Calculated properties

compound & space group & functional & result & measured \\
\hline
Ti₃O₅ (trititanium pentoxide) & C2/m, No. 12 & r²SCAN+U shifted to the HSE06 gap & refractive index at 589 nm (along b) 2.36; refractive index at 589 nm (at 29° from a) 2.99; refractive index at 589 nm (at 31° from c) 3.69 & refractive index 2.32 (at 589 nm, greatest principal value) \\
KOsH₂Cl₈ & P1̄, No. 2 & r²SCAN+rVV10 shifted to the HSE06 gap & refractive index at 589 nm (at 49° from b) 2.16; refractive index at 589 nm (at 41° from c) 2.24; refractive index at 589 nm (at 15° from a) 2.38 & - \\
SrScNpO₆ & P3̄1c, No. 163 & r²SCAN shifted to the HSE06 gap & refractive index at 589 nm (across c) 2.15; refractive index at 589 nm (along c) 1.97 & - \\
Li₂VOF₄ & Cc, No. 9 & r²SCAN+U shifted to the HSE06 gap & refractive index at 589 nm (perpendicular to the bc plane) 1.55; refractive index at 589 nm (along b) 1.60; refractive index at 589 nm (along c) 1.80 & - \\